Calculated properties

* chalcopyrite CuBSe2 (I-42d), I_Se center, 1 of 16 replaced: PET-OMat-S (machine-learned potential) substitution energy 2.00 eV
* rhombohedral Sr4SnO6 (R-3c), Bi_Sn center, 1 of 4 replaced: DFT-HSE06 theoretical widest gap near the Fermi level 1.926 eV, theoretical gap between filled and empty levels 1.133 eV, net spin moment of the cell 1 μB, largest spin moment on one atom 0.154 μB
* cubic Laves phase ZrCo2: AM05 density of states within about 0.4 eV of the Fermi level 1.279 states/eV per atom
* monoclinic Bi3Te4 (C2/m): rev-vdW-DF2 theoretical band gap 0.00 eV
* rhombohedral Mo4Se7S (R3m), nanosheet, 2 monolayers: LDA+SOC (remark: doubtful) ionization energy 5.32 eV
* rhombohedral SrNiSi2 (R-3m): DFT-PBEsol density of states within about 0.4 eV of the Fermi level 0.372 states/eV per atom
* Ir2Ni (I4/mmm), (001) surface, 16.2 Å film: DFT-r2SCAN work function 5.69 eV
* trigonal SrLa2(10-10) surface (P-3m1), film thickness 9.8 Å: HSE12s (remark: doubtful: it includes the strain energy of another functional's geometry) surface energy 0.65 J/m²
* monoclinic Mn3Ga2Al2(100) surface (C2/m), film thickness 12.1 Å: PBEsol+DMFT largest lasting moment of a d shell in the paramagnet 3.451 μB, largest instantaneous moment of a d shell 3.603 μB
* Pb4S3Se (Fmm2), neutral S-on-Se antisite, 32-atom cell, from the pure elements: DFT-PBEsol formation energy -0.11 eV
* triclinic Zn3Cd3S4Se2 (P1): DFT-PBEsol volume 22.9 Å³ per atom
* monoclinic IrPt2S6 (C2/m), nanosheet, 2 monolayers: MS1 work function 6.10 eV